crystal	space group	system	functional	remark	result
orthorhombic RhSi(101)	Pnma, orthorhombic	outer planes as cut: Si/Si/Si/Si at depths of 0.0/0.5/1.6/2.0 Å, axes: 5.6 × 3.1 × 6.4 Å	rev-vdW-DF2	not checked against measurements; the surface reconstructs far from this termination	surface energy (at mid-range chemical potentials) 2.7 J m⁻²; surface energy (Si-poor limit) 3.3 J m⁻²; surface energy (Si-rich limit) 2.1 J m⁻²
cubic Mo<sub>3</sub>Si(211)	Pm-3n, cubic	outer planes as cut: Mo2/Mo2/Mo2Si2/Mo2 at depths of 0.0/1.0/1.5/2.0 Å	r²SCAN+rVV10//rev-vdW-DF2	not checked against measurements	surface energy (at mid-range chemical potentials) 3.6 J m⁻²